Computed values

The (110) surface of Ir4Rh5Ni (P4/mmm) (3.8 Å film) was studied in HSE06 (remark: doubtful), where its E_vac − EF equals 5.08 eV.
Within r2SCAN, a film with its surfaces parallel to the (100) planes of Pd8SbTe2 (slab thickness of about 7 Å, indexed in the ordered cell, Te atoms nearest the surface replaced with Se) is found to have an E_vac − EF of 4.71 eV.
Within PBEsol, the IrCs2Cl4Br2(100) surface (I4/mmm, tetragonal) (d_slab = 7.4 Å) is found to have an E_vac − EF of 5.94 eV.
Within HSE12, a (10-10) film of Ti2NiAl3 (about 9 Å thick (on the ordered crystal's own axes), with Cu for the outermost Al) (remark: doubtful) is found to have an E_vac − EF of 3.89 eV.
The (10-10) surface of LiSnS2 (R-3m) (5.4 Å film) was studied in LDA (remark: doubtful), where its E_vac − EF equals 5.09 eV.
the Al5NiPt2Ru2(110) surface (P4/mmm, tetragonal) (d_slab = 4.3 Å) was studied in optPBE-vdW, where its E_vac − EF equals 4.99 eV.
Within HISS, the Fe7Mn(100) surface (I4/mmm, tetragonal) (d_slab = 7.9 Å) (remark: doubtful) is found to have an E_vac − EF of 4.69 eV.
Within LDA, the (010) surface of Pd2In (Pnma) (10.4 Å film) is found to have an E_vac − EF of 4.88 eV.
Within r2SCAN, the IrSc2Mg(110) surface (Fm-3m, cubic) (d_slab = 9.4 Å) is found to have an E_vac − EF of 3.99 eV.
Within optB88-vdW, the Zn9Mg2Ca(100) surface (C2/m, monoclinic) (d_slab = 8.5 Å) is found to have an E_vac − EF of 3.47 eV.
the InAg3Ba(100) surface (I4mm, tetragonal) (d_slab = 10.0 Å) was studied in r2SCAN, where its E_vac − EF equals 3.36 eV.
The (11-20) surface of GePbC (P-3m1) (7.7 Å film) was studied in PBEsol, where its E_vac − EF equals 4.32 eV.